Calculated properties

When LaPt4Al3 (R-3m) is calculated with DFT (r2SCAN), the formation energy per atom is -1.17 eV atom⁻¹.
When Co3Zn (P4/mmm) is calculated with DFT (r2SCAN), the formation energy per atom is 0.01 eV atom⁻¹.
When C32H36Br2N4 (#2) is calculated with r²SCAN+rVV10, the formation energy per atom is -0.06 eV atom⁻¹.
We ran DFT (r2SCAN) on ZrRhPt6 (#123) and found that its formation energy per atom is -0.53 eV atom⁻¹.
When LiTiMoO4 (#63) is calculated with r²SCAN+U, the formation energy per atom is -2.58 eV atom⁻¹.
When Ba6Se5 (#12) is calculated with r²SCAN+rVV10, the formation energy per atom is -2.14 eV atom⁻¹.
We ran r²SCAN+rVV10 on Li2ThSnSe4 (#10) and found that its formation energy per atom is -1.36 eV atom⁻¹.
When Na2ScSbS4 (#74) is calculated with DFT (r2SCAN), the formation energy per atom is -1.38 eV atom⁻¹.
We ran r²SCAN+rVV10 on Ba2MgSbAs (Cmc21) and found that its formation energy per atom is -1.20 eV atom⁻¹.
We ran DFT (r2SCAN) on FePt2 (Immm) and found that its formation energy per atom is -0.28 eV atom⁻¹.
When Ba2Pd6PtGe (#12) is calculated with DFT (r2SCAN), the formation energy per atom is -0.56 eV atom⁻¹.
We ran DFT (r2SCAN) on Pd (R-3m) and found that its formation energy per atom is 0.02 eV atom⁻¹.
We ran r²SCAN+rVV10 on ULMOF-2 (lithium biphenyldicarboxylate) and found that its formation energy per atom is -0.48 eV atom⁻¹.
We ran DFT (r2SCAN) on Zr3Ti4As4 (Immm) and found that its formation energy per atom is -1.01 eV atom⁻¹.
We ran r²SCAN+U on SrCr2O4 (Pnma) and found that its formation energy per atom is -2.62 eV atom⁻¹.
We ran DFT (r2SCAN) on MgAu14Ge (Amm2) and found that its formation energy per atom is -0.05 eV atom⁻¹.